Computed values

When Se6Sn2Zr (No. 164) (lattice fixed to that of ZrPt2Se6) is calculated with r2SCAN+D3(BJ) (remark: without LO-TO splitting), the ω_max(Γ) is 276 cm⁻¹.

We ran r2SCAN meta-GGA on CsRbLi2Mg2O4 (Cm) (remark: doubtful) and found that its hole effective mass (harmonic mean over directions) is 2.760 m_e.

When CdO2S2Zn3 (No. 5) is calculated with DFT (PBEsol), the speed of sound (longitudinal, polycrystalline) is 5.158 km s⁻¹, the polycrystalline transverse sound velocity is 2.390 km s⁻¹ and the Debye temperature (elastic) is 317.3 K.

We ran rSCAN on Pt4Al3Ga (Im-3m) (remark: doubtful: it includes the strain energy of another functional's geometry) and found that its formation energy is -0.86 eV per atom.